{"formula": "Hf2ZrOs3Ir3Al3", "sg": "P3m1, trigonal", "xc": "DFT-r2SCAN", "volume [Å³/atom]": 15.5}
{"formula": "Nb3WOs(10-11) slab", "sg": "R-3m, rhombohedral", "xc": "DFT-r2SCAN", "surface energy [J/m2]": 3.16}
{"formula": "Th2Co2In", "sg": "P4/mbm, tetragonal", "xc": "DFT-r2SCAN", "shear modulus [GPa]": 33, "Young's modulus [GPa]": 90}
{"formula": "Ti5N6", "sg": "Cmc21, orthorhombic", "xc": "DFT-r2SCAN", "density [g/cm³]": 4.76, "energy above competing phases [meV/atom]": 113, "cohesive energy [eV/atom]": 6.44, "states at Fermi level [per eV per atom]": 0.33}
{"formula": "Co2AlGe2", "sg": "P-3m1, trigonal", "xc": "DFT-r2SCAN", "shear modulus [GPa]": 74, "Young's modulus [GPa]": 192}
{"formula": "Mg3AsN", "sg": "I4/mcm", "xc": "DFT-HSE06", "theoretical band gap [eV]": 2.24}
{"formula": "MoGa2", "sg": "Cmcm, orthorhombic", "xc": "r2SCAN+rVV10", "volume [Å³/atom]": 14.9}
{"formula": "Ba2Nd2Fe4O11(201) slab", "sg": "Cmmm, orthorhombic", "xc": "r2SCAN+U", "surface energy [J/m2]": 1.25}
{"formula": "As2O5", "sg": "C2/c", "xc": "DFT-HSE06", "magnetic moment [μB/atom]": 0.00}
{"formula": "HgCdIn4Se8", "sg": "F-43m, cubic", "xc": "QSGW with the vertex", "band gap by QSGW with the vertex [eV]": 0.82, "least direct gap by QSGW with the vertex [eV]": 1.04}
{"formula": "ZrFeCo(001) slab", "sg": "Imma, orthorhombic", "xc": "DFT-r2SCAN", "surface energy [J/m2]": 2.37}
{"formula": "Sb18IF53", "sg": "P1, triclinic", "xc": "DFT-HSE06", "theoretical band gap [eV]": 4.55}
{"formula": "CuHfF7", "sg": "P21", "xc": "r2SCAN+rVV10", "magnetic moment [μB/atom]": 0.00}
{"formula": "Ca21HgSn6Te28(11-26) slab", "sg": "R-3, rhombohedral", "xc": "DFT-r2SCAN", "surface energy [J/m2]": 0.37}
{"formula": "YbGa7Al7SiAs16", "sg": "C2, monoclinic", "xc": "DFT-HSE06", "density [g/cm³]": 4.59, "energy above competing phases [meV/atom]": 71}
{"formula": "MgPtO2(OH)2", "sg": "P63/m, hexagonal", "xc": "r2SCAN, with faces that a learned potential relaxed and DFT didn't", "formation energy of a 5 nm particle, from slabs that a learned potential relaxed and DFT didn't [eV per atom]": -1.307}
{"formula": "LiNb8O16", "sg": "P-1, triclinic", "xc": "r2SCANh", "density [g/cm³]": 5.90, "energy above competing phases [meV/atom]": 51}
{"formula": "MgB2N2", "sg": "R-3m, rhombohedral", "xc": "DFT-r2SCAN", "volume [Å³/atom]": 7.2}
{"formula": "NaCo4Be2As2", "sg": "P4/mmm, tetragonal", "xc": "DFT-r2SCAN", "remark": "the magnetic order is undecided", "largest atomic moment [μB]": 0.68, "magnetisation [T]": 0.00, "size of the spin polarisation at Fermi level [%]": 0.00, "lead of parallel spins over the best other order [meV per magnetic atom]": -3}
{"formula": "Rb3NbTeS3", "sg": "Pnma, orthorhombic", "xc": "DFT-HSE06", "theoretical band gap [eV]": 2.93}
{"formula": "Hf4AsN4Te", "sg": "P-3m1, trigonal", "xc": "DFT-r2SCAN", "bulk modulus [GPa]": 152}
{"formula": "CsMo30Sb12P24", "sg": "Pm", "xc": "r2SCAN+rVV10", "magnetic moment [μB/atom]": 0.00}
{"formula": "Y3Si2", "sg": "P63mc, hexagonal", "xc": "DFT-r2SCAN", "formation energy [eV/atom]": -0.76}
{"formula": "CuCrMo2O8", "sg": "P-1", "xc": "r2SCAN+U", "magnetic moment [μB/atom]": 0.00}
{"formula": "Ni3Pt8Cu(0001) slab", "sg": "P-3m1, trigonal", "case": "slab: large", "xc": "DFT-r2SCAN", "adsorption energy of F by r2SCAN [eV]": 0.86}
{"formula": "NaAgSnTe2", "sg": "Pnma", "case": "(102) surface", "xc": "r2SCAN+rVV10", "surface energy [J/m2]": 0.34}
{"formula": "Ni9Pt", "sg": "P4/mmm, tetragonal", "measured": "Pt0.1Ni0.9 (alloy, Fm-3m): formation enthalpy = -2.72 kJ/mol, or -0.0282 eV/atom (298 K, solid solution, from solid Pt and Ni)", "xc": "DFT-r2SCAN", "formation energy [eV/atom]": 0.01}
{"formula": "FeB2", "sg": "Pmmn, orthorhombic", "xc": "DFT-r2SCAN", "formation energy [eV/atom]": -0.11}
{"formula": "Sc5Zr2Ta3Os10", "sg": "I4/mmm, tetragonal", "xc": "DFT-r2SCAN", "formation energy [eV/atom]": -0.60}
{"formula": "Sm4(HO2)(SeO4)4(OH)3·4H2O(001) slab", "sg": "P1, triclinic", "xc": "r2SCAN+rVV10", "surface energy [J/m2]": 0.28}
{"formula": "NaSrSiTe3", "sg": "C2/m, monoclinic", "xc": "DFT-HSE06", "theoretical least direct gap [eV]": 2.71, "theoretical band gap with spin-orbit coupling [eV]": 2.54}
{"formula": "Pt3Ga2Te2(0001) slab", "sg": "R-3m, rhombohedral", "xc": "DFT-PBEsol", "work function [eV]": 4.49}